Computed values

According to r2SCAN, cubic Ge (germanium) (space group Fd-3m, #227) (isotropic in-plane tensile strain, (111) orientation, out-of-plane lattice spacing optimized) has an initial biaxial modulus of 177 GPa. At the HSE06-D3(BJ)//r²SCAN+rVV10 level, the etch step (*Si)SiF3 + HCl(g) → *SiH + SiClF3(g) (HCl breaking the last Si-Si back bond; once the site has reacted with 2 F2) on (111) surface of silicon with every outermost atom terminated by a single fluorine atom (cell area 1.15 nm²) (remark: not checked against measurements; an adsorbed atom starts beneath the surface) shows an adsorption energy E_ads before reaction (negative = exothermic) of -0.07 eV and a rxn energy (sep. reactants → sep. products, best site found) of -1.35 eV.